Calculated properties

According to HSEsol, orthorhombic GdLiO2 in Pnma has a calculated energy gap of 5.66 eV.

At the HSE12 level, trigonal AuY3Zn2 in P-3m1 shows a calculated energy gap of 0.00 eV.

At the HSEsol level, orthorhombic AgHgIS in Pmma shows a calculated energy gap of 2.16 eV.

At the rev-vdW-DF2 level, the (110) surface of tetragonal C2Hf2N3Zr3 in I4/mmm (9.2 Å thick film) shows a calculated energy gap of 0.00 eV.

At the DFT-PBEsol level, the (110) surface of tetragonal RhZn4Zr5 in P4/mmm (4.7 Å thick film) shows a calculated energy gap of 0.00 eV.

According to r2SCAN+SOC, the (100) surface of tetragonal Ti5WZn2 in I4/mmm (4.5 Å thick film) has a calculated energy gap of 0.00 eV.

At the DFT-HSE06 level, K2AuI5 in C2/m shows a calculated energy gap of 1.08 eV.

At the optPBE-vdW level, tetragonal Cu5Rh in P4/mmm shows a calculated energy gap of 0.00 eV.